Formula, Space group, System, Functional, Remark, Result
bulk Al2O3, R-3c, etch reaction 1/2 Al2O3(s) + 3 Hacnac(g) → Al(acnac)3(g) + 1.5 H2O(g) (acnac = 4-iminopent-2-en-2-olate), HSE06-D3(BJ)//r2SCAN+rVV10, only r2SCAN+rVV10 has a lab check's verdict, overall reaction energy per atom removed 0.66 eV
gas-phase reaction Sc(OMe)3 + NH3 → Sc(NH2)(OMe)2 + MeOH, -, -, ωB97M(2)//PBE0-D3(BJ), not checked against measurements; the saddle lies below the separated products; the reactants first form a complex; the barrier from the reactants' complex may be much higher, "activation enthalpy at 298 K (one step, from separated reactants) -23.9 kJ/mol"
surface reaction C2H2_ads → CHC_ads + H_ads on single-crystal Rh(111), -, -, harmonic transition-state theory on optB88-vdW//rev-vdW-DF2, the same calculation in rev-vdW-DF2 missed its lab check on barriers, "log10 of the forward rate constant in s⁻¹ (200 °C) 3.3; log10 of the forward rate constant in s⁻¹ (300 °C) 5.1; log10 of the forward rate constant in s⁻¹ (400 °C) 6.4; log10 of the backward rate constant in s⁻¹ (300 °C, per site at unit coverages) 7.3; log10 of the reaction probability per collision from the gas (300 °C) 0.0"
"H/Ge(001)-(2×1), H-covered everywhere but the reaction site", -, "reaction AsH2C(CH3)3(g) → AsHC(CH3)3* + H* (dissociative adsorption) at the two atoms of one dimer (bare Ge and bare Ge), surface supercell of 2.56 nm²", rev-vdW-DF2//r2SCAN+rVV10, r2SCAN+rVV10 missed its lab check on barriers, activation barrier (from the adsorbed state) 0.62 eV; transition-state energy (relative to the separated reactants) -0.38 eV; reverse barrier 1.30 eV
Ir(CH2CHCH2)3* + O* -> Ir(CH2CHCH2)2* + CH2CH(CH2)O* on Ir (211), -, -, r2SCAN+rVV10//rev-vdW-DF2, "the same calculation in rev-vdW-DF2 missed its lab check; the path may rise further; a much lower path may exist; only an estimate, as no saddle converged; further bonds break past the saddle", activation barrier from the separately adsorbed reactants 6.07 eV
"three-step Rh(CH2CHCH2)3/SiH4/H2 thermal ALD process for RhSi on Si-terminated RhSi(011) (MnP type, b < a < c setting)", -, "doses: 10 Pa for 2 s then 100 Pa for 10 s then 100 Pa for 10 s, with 5 s purges", a mean-field microkinetic model on RPBE//rev-vdW-DF2 (worse than guessing on published processes), "this model missed its lab check; depends on steps whose barriers are unknown; growth from the precursor alone may be false; the precursor already loosens a ligand as it lands; the model has no sink for the precursor's carbon, so any that stays limits growth; no growth of RhSi, with solid SiC favoured; that may be false, as this functional puts deposition too far uphill", net Rh growth per cycle (100 °C) 0.053 atoms/nm²; net Si growth per cycle (100 °C) 0.070 atoms/nm²
polar orthorhombic (Pca21) HfO2 with Mg on 3.12% of the cation sites and compensating vacancies on 1.56% of the O sites, -, "(111) film at +2% biaxial strain, one quasi-random Hf31MgO63 cell", DFT (LDA), not checked against measurements, theoretical band gap (counting any defect levels) 3.74 eV
tetragonal (P42/nmc) ZrO2 with Ca on 3.12% of the cation sites and Ta on 6.25% of the cation sites, -, "stress-free, one quasi-random Zr29Ta2CaO64 cell", DFT-HSE06, not checked against measurements, mean optical permittivity 4.71
SiTa2, "I4/mcm, no. 140", 0.2 atomic percent excess tantalum, PBEsol + transition-state theory with r2SCAN vibrations, the same calculation in r2SCAN missed its lab check on diffusion in compounds; a lower path may exist, Arrhenius activation energy at 300 °C of the net-transport (not tracer) diffusivity of Si (in the basal plane) 5.53 eV; log10 of the net-transport (not tracer) diffusivity of Si in cm²/s at 100 °C (in the basal plane) -75.0; log10 of the net-transport (not tracer) diffusivity of Si in cm²/s at 300 °C (in the basal plane) -48.9; log10 of the net-transport (not tracer) diffusivity of Si in cm²/s at 400 °C (in the basal plane) -41.7
atomic fluorine on the bare Re(0001) surface, -, 0.95 adsorbates per nm², r2SCAN+rVV10, -, deformation energy of the surface 0.17 eV; interaction energy of the deformed adsorbate and surface -4.62 eV; nonlocal dispersion term of the adsorption energy -0.11 eV; zero-point energy change on adsorption 0.05 eV; highest harmonic wavenumber of the adsorbate 350 cm-1
gaseous ZnMe(SMe), -, name: (methanethiolato)(methyl)zinc, ωB97M-V//ωB97X-D3(BJ), -, change in the cation's energy on relaxing from the neutral's geometry -0.14 eV
product complex for the gas-phase abstraction reaction RuOF4 + SiH3 → RuOF3 + SiH3F, -, spin doublet, PW6B95-D3(BJ)//ωB97X-D3(BJ), not checked against measurements, enthalpy at 298 K relative to the separated reactants -391.8 kJ/mol
a-In-Ga-O (cation ratio In:Ga = 1:1), -, O vacancy holding one H (charge 0; with one electron trapped on metals), HSE06 on r2SCAN geometries, not checked against measurements; a learned potential made the glass; such forms are almost never the stable ones; some sites may ionize in a larger cell, "standard deviation of the whole ESR pattern from In, Ga and H hyperfine splittings (mean over 5 sites) 528.7 mT; standard deviation of the whole ESR pattern from In, Ga and H hyperfine splittings (lowest of 5 sites) 105.8 mT; standard deviation of the whole ESR pattern from In, Ga and H hyperfine splittings (highest of 5 sites) 857.9 mT; scatter (1σ) of the standard deviation of the whole ESR pattern from In, Ga and H hyperfine splittings (over 5 sites) 313.0 mT"
pristine Mo(110), -, "ordered monolayer of the carboxylic acid C13H23F3O2 (R-COOH → RCOO* + ½ H2, R = 12,12,12-trifluorododecyl), coverage 3.58 molecules nm⁻², 1 per surface cell", r2SCAN+rVV10 on rev-vdW-DF2 geometries, "this kind of calculation missed its lab check; such changes were mostly too negative; a carboxylate has bent over, and binds through its carbon too", change in work function on coating -0.05 eV
a-Ga-Zn-O (cation ratio Ga:Zn = 1:1), -, "Ga atom (bonded to 4 O at 1.85 to 1.94 Å), quenched, defect-free, sample ID 1", DFT-r2SCAN, such values missed their lab check; a learned potential made the glass, quadrupole coupling C_Q of ⁷¹Ga 20.2 MHz; field-gradient asymmetry η 0.58
gas-phase dissociative ionization e⁻ + SiH2(iPr) → SiH(iPr)⁺ + H + 2 e⁻, -, -, r2SCAN-D4//ωB97X-D3(BJ), not checked against measurements, thermochemical threshold energy at 0 K 10.70 eV
a Ge dangling bond (backed by two Ge and one O) near the interface of HfO2 on Ge(001), -, "0.3 Å into the Ge from interface 2, the lower (001) face of Ge against HfO2", TASK, one site in one model; one charge is only metastable; the same calculation in HSE06 failed its lab check on Si and SiC, transition level above valence band of Ge (+1/0) -0.39 eV
"Ga-O bond cleavage by HCl in aqueous solution in Ga(OH)2(H2O)-OIn(OH)2(H2O) (a cluster model for In, Ga, Zn or Sn oxides such as IGZO or ITO)", -, "reactants plus 3 explicit H2O, preformed etchant complex conc. 1 M, incoming group attaches to the metal first", LC-ωPBE-D3(BJ)/SMD//B3LYP-D4, "this method missed its lab check; the change with temperature is unreliable; rough, as its top isn't a saddle; the metal has fewer neighbors than in many solids, so may react far more easily than its film; the metal may hold too few waters; ωB97M-V's barriers on metals are below measured ones; forms with a further bridge, which can be much lower, were left out", "log10 of the Eyring rate per bond in s⁻¹ (80 °C, 1 mol/L of preassociated etchant) 8.3"
a-In-Zn-O (cation ratio In:Zn = 1:3), -, "O atom (bonded to 1 In and 3 Zn at 1.96 to 2.12 Å), quenched, defect-free, sample ID 4", r2SCAN with semicore states, such values missed their lab check; a learned potential made the glass, quadrupole coupling C_Q of ¹⁷O -2.91 MHz
α-GeTe, -, point defect Cr_Ge, r2SCAN+rVV10 with HSE06 band edges, such peaks were too low in GaN; this method missed its lab check on levels, emission peak if radiative (hole capture at charge -1) 0.40 eV
"As-doped 3C-SiC (F-43m, 7.6×10²⁰ cm⁻³, 1.56% of Si sites substituted)", -, "neutral dopants in a periodic supercell, undoped r2SCAN lattice parameters, without SOC", TASK on r2SCAN geometries, not checked against measurements, "band velocity relative to the undoped band's (corrected for the array's band folding, at the Fermi surface) 0.99; spectral weight kept by the unfolded band (at the Fermi surface) 99 %; share of the band on As (at the Fermi surface) 2.5 %; share of the band on the replaced atom before doping (at the Fermi surface) 1.1 %"
"interfacial Sn in the Cu(111)/Ta-TaN(0001) coincidence interface (Ta-terminated TaN, WC structure type)", -, "energetically preferred interstitial site, solute coverage of one atom per 0.66 nm², surface unit cells matched 4:3, relative rotation 30°, -0.6% and -0.6% strain on TaN", DFT-r2SCAN, "not checked against measurements; an idealized interface, with no sites tried inside the TaN", segregation energy from a substitutional site in bulk Cu (negative if bound) 1.03 eV
SiCl4 adsorbate on a bare β-Si3N4(10-10) slab, -, "non-dissociative adsorption, θ = 0.76 nm⁻²", r2SCAN+rVV10, "not checked against measurements; at best metastable, as a reacted form is lower in r2SCAN+rVV10", adsorption energy (negative if bound) -0.80 eV
As in place of one Ti atom 4.6 Å below the Si/Ti-terminated C54-TiSi2(131) surface, -, axes a < b < c, BEEF-vdW on rescaled rev-vdW-DF2 geometries, the same calculation in rev-vdW-DF2 missed its lab check on pure metals, "substitution energy (As taken from gaseous AsH3 minus 3/2 H2, Ti returned to solid Ti) 3.40 eV"
near-interface oxygen vacancy in a-Al2O3/a-In3GaZn2O8, -, "distance to interface 2 = 0.6 Å, in a-In3GaZn2O8, nearest neighbors 1 × Al, 1 × Ga, 1 × In", DFT-HSE06, one site in one model, "net spin moment (charge state 0) 0.00 μB; shortest distance across the vacancy, Al-In (charge state 0) 2.89 Å"
the gas-phase dissociative electron attachment e⁻ + GeCl3(OH) → GeCl2(OH) + Cl⁻, -, -, B2GP-PLYP-D3(BJ)//ωB97X-D3(BJ), not checked against measurements, thermochemical threshold energy at 0 K 0.35 eV
B4 Al0.83Sc0.17N with 4.17% cation deficiency and 4.17% nitrogen deficiency in the form of charge-compensating vacancies, -, "fully relaxed, single Al38Sc8N46 SQS, single domain", r2SCAN+rVV10, -, clamped-ion piezoelectric constant e33 -0.35 C/m²; internal-strain part of the piezoelectric constant e33 2.50 C/m²; clamped-ion elastic constant C33 368 GPa
incoming Zn atom adsorbed on Ru(0001) with 11.8 O per nm² already on the surface, -, A = 1.02 nm², optB88-vdW//rev-vdW-DF2, the same calculation in rev-vdW-DF2 missed its lab check on clean surfaces, adsorption energy (negative if bound) -0.69 eV; change in adsorption energy from the clean surface (positive if weaker) 0.90 eV
atomic C adsorbed on W(110), -, -, optB88-vdW//rev-vdW-DF2, the same calculation in rev-vdW-DF2 missed its lab check, formation energy (against CH4(g) and H2(g)) 0.80 eV
gas-phase dissociation GaMe2(CH2Ph)⁻ → GaMe2⁻ + CH2Ph, -, -, ωB97M-V//ωB97X-D3(BJ), not checked against measurements, dissociation energy at 0 K 1.92 eV
D022 Al3Hf(112) with one adsorbed H atom per cell, -, 116 Å² surface supercell, PBEsol + Boltzmann transport, the same calculation in r2SCAN missed its lab check on pure metals, "diffuseness 1 - p of electron scattering (share of drift momentum lost, 0 if specular) 0.801; added resistivity times thickness per surface of a thick film (averaged over current directions) 21.17 μΩ cm nm; added resistivity times thickness per surface of a thick film (current along [11-1]) 24.70 μΩ cm nm; added resistivity times thickness per surface of a thick film (current along [1-10]) 17.62 μΩ cm nm; diffuse-scattering cross-section per defect 10.2 Å²; rise in resistivity times thickness over the clean surface's, scaled to one defect per nm² 2.70 μΩ cm nm"
amorphous In-Ga oxide (In:Ga = 1:2), -, "Ga atom (bonded to 5 O; to 4 O without the defect; 3.83 Å from the defect) at interstitial H (charge -1; as a hydroxyl; nearest metals Ga at 2.5 Å, In at 2.6 Å, Ga at 2.7 Å, In at 2.7 Å and In at 3.5 Å)", DFT-r2SCAN, "such values missed their lab check; a learned potential made the glass; metals trap two of the electrons, and in HSE06 such forms are almost never as stable as charge +1; includes a lasting rearrangement of the glass", quadrupole coupling C_Q of ⁷¹Ga 11.3 MHz; field-gradient asymmetry η 0.20